DFT results

Q: What does r²SCAN give for orthorhombic In<sub>5</sub>La<sub>2</sub>Ge (Pbam)?
A: The La 5d partial density of states at the Fermi level per eV per La atom is 0.46, the La 4f partial density of states at the Fermi level per eV per La atom is 0.11, the In 5s partial density of states at the Fermi level per eV per In atom is 0.068, the In 5p partial density of states at the Fermi level per eV per In atom is 0.28, the Ge 4s partial density of states at the Fermi level per eV per Ge atom is 0.072 and the Ge 4p partial density of states at the Fermi level per eV per Ge atom is 0.28.

Q: What does r²SCAN give for Ba2InTcO6 (Fm-3m)?
A: The minimum technetium–oxygen bond distance d<sub>min</sub> is 1.97 Å, the minimum indium–oxygen bond distance d<sub>min</sub> is 2.15 Å and the minimum barium–oxygen bond distance d<sub>min</sub> is 2.91 Å.

Q: What does r²SCAN give for orthorhombic Ir<sub>2</sub>Co (Pnma)?
A: The largest local spin moment inside an integration sphere is 1.93 μB and the energy difference E<sub>non</sub>-AM − E<sub>AM</sub> between the most stable non-altermagnetic and altermagnetic orders is -17 meV per magnetic atom.

Q: What does r²SCAN give for FH2RbSr (P4/mmm)?
A: The electron band mass is 0.51 m₀.

Task: estimate the r²SCAN+rVV10 result for Ba4PbBr3 (I4/mmm).
Answer: N(E<sub>F</sub>) with SOC 0.35 per eV per atom

Task: estimate the r²SCAN result for orthorhombic GaAu<sub>7</sub>Ge<sub>2</sub> (Cmmm).
Answer: mean atomic volume 19.5 A^3/atom

Task: estimate the r²SCAN+U result for orthorhombic MoInK<sub>2</sub>F<sub>6</sub> (Pmmn).
Answer: m<sub>h</sub>* (∥ layers) 5.5 m₀, m*<sub>DOS</sub>,h 8.3 m₀, 300 K effective density of valence-band states N<sub>V</sub> 6e+20 cm⁻³, E(VB) − E(VB−1) in the spin channel of the valence-band maximum 0.00 eV and energy separation between the spin-up and spin-down valence-band maxima 0.48 eV

Task: estimate the r²SCAN result for Na2CaHfO4 (P2/m).
Answer: formation energy -2.90 eV/atom